Computed values

tetragonal potassium magnesium phosphide (KMgP) (No. 129) / PBEsol, with HSE06's band energies / n-type weighted mobility μ_n(m_d*/m_0)^(3/2) 23 cm2/V·s / electron mobility μ_n parallel to c (tetragonal, trigonal or hexagonal symmetry) 170 cm2/V·s / valley factor for n-type carriers 0.90
orthorhombic GaCa2SbN4 (No. 31) / r²SCAN / average volume per atom 15.3 Å³ per atom
monoclinic HgAg2GeSeS3 (No. 8) / r²SCAN / shear modulus 15 GPa / elastic modulus 42 GPa
NaGdTi2O6 (Pmc21) / r²SCAN+U / net spin moment 0.00 Bohr magnetons per atom
monoclinic strontium lanthanum niobium oxide (Sr2LaNbO6) (No. 14), (112) slab / r²SCAN / surface formation energy 0.92 J/m²
Ga2BiP (I-42d) / r²SCANh / average volume per atom 25.1 Å³ per atom
rhombohedral Li3Cu3Ga2 intermetallic (No. 160) / r²SCAN / net spin moment 0.00 Bohr magnetons per atom
orthorhombic AlSmO3 / r²SCAN / shear modulus 125 GPa / elastic modulus 309 GPa [experimental value: shear modulus 123 GPa (perovskite, isotropic aggregate)]
tetragonal beryllium aluminum telluride (BeAl2Te4) (No. 82) / HSE / E_form -0.55 eV atom⁻¹
Mg4HgS5 (R3m) / Boltzmann equation in r²SCAN+rVV10 / wave-like tunneling fraction of the lattice thermal conductivity at 300 K from the Boltzmann transport equation with r2SCAN 3.00 % / max/min LTC anisotropy at 300 K (DFT-r2SCAN + BTE) 10.50 / worst-direction phonon thermal conductivity k_ph at 300 K (Boltzmann transport, r2SCAN) 0.77 W m⁻¹ K⁻¹ / average phonon broadening relative to mode frequency at 300 K from the BTE with the r2SCAN functional 2.80 % / mean phonon thermal conductivity κ_ph at 300 K calculated using r2SCAN with van der Waals corrections 5.6 W m⁻¹ K⁻¹
monoclinic ZnSrAs2O7 (No. 14) / DD-RSH-CAM with spin-orbit coupling / calculated VBM–CBM gap 7.52 eV
pyrite-type ZnSe2 / HSEsol / calculated VBM–CBM gap 1.61 eV